Simulation summary

According to optB88-vdW//r2SCAN+rVV10, the reaction Si-H* + MoO2Cl2 → Si-(MoO2Cl2·H)* on Si(110), with one H on each top Si atom (1.25 nm² cell) (remark: r2SCAN+rVV10 missed its lab check on barriers) has an activation barrier relative to the adsorbed state of 0.82 eV and a transition-state energy relative to the separated reactants of 0.37 eV.